Computed values

WS3 (space group P4/ncc), sheet, 1 layer
functional: GGA-PBE
ionization potential: 5.82 eV

Nb4CN2 (space group I-4m2)
functional: PET-OMat-S (machine-learned potential)
bulk modulus: 249 GPa

cubic Fe3Sn(110) surface (space group Fm-3m), film 8.4 angstroms in thickness
functional: r²SCAN
remark: doubtful: it includes the strain energy of another functional's geometry
surface energy: 1.27 J/m²

orthorhombic P2Zr(010) surface (space group Pnma), film 5.2 angstroms in thickness
functional: BLYP
density of states within about 0.2 eV of the Fermi level: 0.242 states/eV per atom

triclinic O14P4TiV (space group P1)
functional: GGA-PBE
mean distance from Ti to its 6 nearest neighbours: 1.958 Å

Na2MgCl4 (space group Pbam)
functional: GGA-PBEsol
energy of formation: -1.87 eV per atom

tetragonal As2Ni2Sr(101) surface (space group I4/mmm), film 3.8 angstroms in thickness
functional: GGA-PBEsol
surface energy: 0.88 J/m²

monoclinic C3Li2N3NaO3 (space group Cm)
functional: GGA-PBE
volume: 12.6 Å³ per atom

trigonal AlAsGaSb(11-20) surface (space group P3m1), film 8.4 angstroms in thickness
functional: r²SCAN
remark: doubtful: it includes the strain energy of another functional's geometry
surface energy: 0.55 J/m²

tetragonal AlB2N3(100) surface (space group I-4m2), film 8.1 angstroms in thickness
functional: GGA-PBEsol
surface energy: 2.22 J/m²

InAlPSb (space group Pmm2)
functional: GGA-PBEsol
lattice constant a: 4.205 Å
lattice constant b: 4.274 Å
lattice constant c: 6.004 Å

monoclinic FeMoSi2(001) surface (space group P21), film 9.4 angstroms in thickness
functional: GGA-PBE
density of states within about 0.2 eV of the Fermi level: 0.886 states/eV per atom
spin polarisation near the Fermi level: -18.41 %
largest spin moment on one atom: 1.558 μB